{"formula": "two-atom system of uncharged Lu and Hg in free space", "case": "lowest state found, E(AB) − E(A) − E(B)", "xc": "scalar-relativistic CCSD(T)", "remark": "not checked against measurements", "interaction energy at a separation of 2.6 Å [eV]": 0.058, "interaction energy at a separation of 2.8 Å [eV]": -0.210}
{"formula": "two-atom system of uncharged La and Pb in free space", "case": "lowest state found, E(AB) − E(A) − E(B)", "xc": "scalar-relativistic Hartree-Fock", "remark": "not checked against measurements; lacks spin-orbit coupling, which matters here", "interaction energy at a separation of 1.2 Å [eV]": 174.1, "interaction energy at a separation of 1.3 Å [eV]": 119.9, "interaction energy at a separation of 1.4 Å [eV]": 83.82, "interaction energy at a separation of 1.5 Å [eV]": 59.19, "interaction energy at a separation of 1.6 Å [eV]": 41.99, "interaction energy at a separation of 1.8 Å [eV]": 20.86}
{"formula": "an isolated pair of neutral Os and Tl atoms", "case": "lowest electronic state found, relative to the separate atoms", "xc": "scalar-relativistic CCSD(T)", "remark": "not checked against measurements; lacks spin-orbit coupling, which matters here", "interaction energy at a separation of 1.2 Å [eV]": 147.4, "interaction energy at a separation of 1.3 Å [eV]": 96.78, "interaction energy at a separation of 1.4 Å [eV]": 63.73, "interaction energy at a separation of 1.5 Å [eV]": 41.97, "interaction energy at a separation of 2 Å [eV]": 3.256, "interaction energy at a separation of 2.4 Å [eV]": -1.476}